| Crystal | Space group | System | Theory | Remark | Result |
|---|---|---|---|---|---|
| intermetallic RuCu3Al8 | Pm-3m, No. 221 | neutral Al-on-Cu antisite defect (Al_Cu), 24 atoms per supercell | PBEsol+DMFT | - | largest persistent d-electron local moment in the paramagnet 0.086 μ_B; maximum short-time (τ = 0) d-shell moment 1.319 μ_B |
| Sc4In2Al2ON7 | R3m, No. 160 | large pair separation | HSE06 | doubtful: it includes the strain energy of another functional's geometry | pair association energy (negative favors association) 0.524 eV |